First-principles data

r2SCAN gives HfPd8Sb2 in Immm a mean Bader basin volume (Hf) of 12.4 Å³, a mean Bader basin volume (Pd) of 17.2 Å³ and a mean Bader basin volume (Sb) of 18.2 Å³. r2SCAN+rVV10 predicts that CsTlNpSe3 in P21/m has a mean Bader basin volume (Cs) of 38.2 Å³, a mean Bader basin volume (Tl) of 32.4 Å³, a mean Bader basin volume (Np) of 20.8 Å³ and a mean Bader basin volume (Se) of 35.6 Å³. r2SCAN predicts that Ba3Pd4In2 in C2/m has a mean Bader basin volume (Ba) of 28.9 Å³, a mean Bader basin volume (Pd) of 26.6 Å³ and a mean Bader basin volume (In) of 26.8 Å³. r2SCAN predicts that YbIrSb in Pnma has a mean Bader basin volume (Yb) of 15.5 Å³, a mean Bader basin volume (Ir) of 25.4 Å³ and a mean Bader basin volume (Sb) of 22.1 Å³. r2SCAN gives TiPt2Zn2 in Cmmm a mean Bader basin volume (Ti) of 9.7 Å³, a mean Bader basin volume (Pt) of 20.0 Å³ and a mean Bader basin volume (Zn) of 11.7 Å³. r2SCAN predicts that La6In2CO in Fm-3m has a mean Bader basin volume (La) of 25.8 Å³, a mean Bader basin volume (In) of 45.5 Å³, a mean Bader basin volume (C) of 17.3 Å³ and a mean Bader basin volume (O) of 13.5 Å³. r2SCAN predicts that TaMo2Cr in P4mm has a mean Bader basin volume (Ta) of 15.6 Å³, a mean Bader basin volume (Mo) of 16.2 Å³ and a mean Bader basin volume (Cr) of 12.7 Å³. r2SCAN+rVV10 predicts that Cs3(O2)2 in Fdd2 has a mean Bader basin volume (Cs) of 33.9 Å³ and a mean Bader basin volume (O) of 15.5 Å³.